Simulation summary

crystal; space group; theory; remark; energy of formation [eV/atom]
Ti3Pd2Ni2P4; Pm; DFT (r2SCAN); -; -0.97
MgBeGe2P4; I-4; DFT (r2SCAN); -; -0.32
LaZnGa3; I-4m2; DFT (LDA); doubtful: it includes the strain energy of another functional's geometry; -0.54
NbW2S6; Cm; MS2; doubtful: it includes the strain energy of another functional's geometry; -0.89
Nb3WCN2; Imm2; DFT (LDA); doubtful: it includes the strain energy of another functional's geometry; -0.93
KAuH3; I4/mmm; RPA@r2SCAN; -; -0.12
Cd3Be2Se4Te; R3m; optB88-vdW; doubtful: it includes the strain energy of another functional's geometry; -0.50
PtLi8; I4/mmm; DFT (r2SCAN); -; -0.19